First-principles data

compound; system; method; remark; result
substitutional Ti at the Mo site 2.4 Å below the Si-terminated (10-11) surface of hexagonal MoSi2; -; rev-vdW-DF2; this method missed its lab check on pure metals; "E_sub (Ti replacing Mo, solid Ti and Mo as references) -0.15 eV; seg. energy (ref. like site at depth 4.6 Å, negative favors this site) 0.20 eV"
I_Zr in ZrSi2(021) (Si-terminated, site depth 4.6 Å); axes c < a < b, I relaxes off the site; BEEF-vdW on rescaled rev-vdW-DF2 geometries; "the same calculation in rev-vdW-DF2 missed its lab check on pure metals; a host atom moved far off its site"; substitution energy ΔE_sub (I source: HI gas minus 0.5 H2, Zr sink: solid Zr) 5.87 eV
Ni-substituted PtSi(011) (Si-terminated, one Si → Ni, site depth 5.1 Å); axes b < a < c; RPBE on rescaled rev-vdW-DF2 geometries; the same calculation in rev-vdW-DF2 missed its lab check on pure metals; substitution energy E_sub (Ni from FM bulk Ni, Si to bulk Si) 0.91 eV
Si in place of one Ti atom 1.0 Å below the Si-terminated C49-TiSi2(021) surface; axes a < c < b; RPBE on rescaled rev-vdW-DF2 geometries; "the same calculation in rev-vdW-DF2 missed its lab check on pure metals; the real surface would probably be partly covered by its own adatoms"; E_sub (Si replacing Ti, solid Si and Ti as references) 2.63 eV
I in place of one Cu atom in the top plane of the Cu(100) surface; I relaxes off the site; rev-vdW-DF2; "this method missed its lab check on pure metals; metastable, as the impurity lies lower away from the site"; "substitution energy ΔE_sub (I source: HI gas minus 0.5 H2, Cu sink: solid Cu) -1.43 eV; seg. energy (ref. like site at depth 5.4 Å, negative favors this site) -3.65 eV"
Ni-substituted NbSi2(10-12) (Si-terminated, one Si → Ni, site depth 4.1 Å); -; rev-vdW-DF2; this method missed its lab check on pure metals; substitution energy E_sub (Ni from FM bulk Ni, Si to bulk Si) 1.28 eV
Ta in place of one Al atom 5.4 Å below the Al-terminated Al3Ti(110) surface; -; rev-vdW-DF2; this method missed its lab check on pure metals; E_sub (Ta replacing Al, solid Ta and Al as references) 1.29 eV
Ta-substituted Mo3Si(110) (Si-terminated, one Si → Ta, site depth 3.2 Å); -; rev-vdW-DF2; this method missed its lab check on pure metals; E_sub (Ta replacing Si, solid Ta and Si as references) 1.68 eV
Si_Ta defect at a depth of 3.7 Å in N-terminated ε-TaN(10-11); -; r²SCAN+rVV10 on rescaled rev-vdW-DF2 geometries; "the same calculation in rev-vdW-DF2 missed its lab check on pure metals; metastable, as a structure with a displaced host atom lies lower"; E_sub (Si replacing Ta, solid Si and Ta as references) 4.84 eV
substitutional B at the Si site 3.3 Å below the Ni/Si-terminated NiSi(010) surface; axes b < a < c; r²SCAN+rVV10 on rescaled rev-vdW-DF2 geometries; the same calculation in rev-vdW-DF2 missed its lab check on pure metals; "formation energy of substitutional B at the Si site relative to BH3(g) − 3/2 H2(g) and Si(s) 0.26 eV; seg. energy (ref. like site at depth 5.0 Å, negative favors this site) 0.06 eV"
P_Al in NiAl(110) (Al/Ni-terminated, site depth 4.2 Å); -; r²SCAN+rVV10 on rescaled rev-vdW-DF2 geometries; the same calculation in rev-vdW-DF2 missed its lab check on pure metals; formation energy of substitutional P at the Al site relative to PH3(g) − 3/2 H2(g) and Al(s) 1.09 eV
Ni_W in W(100) (site depth 4.6 Å); -; rev-vdW-DF2; this method missed its lab check on pure metals; substitution energy E_sub (Ni from FM bulk Ni, W to bulk W) 1.15 eV